DFT results

the reaction MoCp(CO)2(NO)* + O* → MoCp(CO)(NO)* + CO2* on Mo(110) precovered with 4.6 O per nm², 1.75 nm² cell / rev-vdW-DF2 (remark: the barrier may be too high, as the path starts above the reactants' lowest state) / transition-state Mo–C bond length for the bond being broken 3.37 Å / C-O bond length in the transition state (forming bond) 1.45 Å / abs(ν_imag) at the TS, rigid slab 82 cm-1 / total net Bader charge of the adsorbed species in the TS geometry -2.85 e / ZPVE correction to the forward barrier height -0.02 eV